Formula, Case, Functional, Remark, Binding energy offset of the hafnium 4f7/2 photoemission peak from the substrate's own peak [eV]
hydroxylated (001) surface of monoclinic HfO₂ with 7.6 bridging OH groups per nm², "surface Hf atom (bonded to 8 O; 4.2 Å below the adsorbate-free surface's top heavy atom) beside reacted F2 (split into 2 × F (on Hf)), surface coverage 0.95 nm⁻²", HSE06 ΔSCF on r²SCAN+rVV10 geometries, "its lab check passed, but had no case like this; other products may be lower; less sure for a transition metal in a compound", 0.26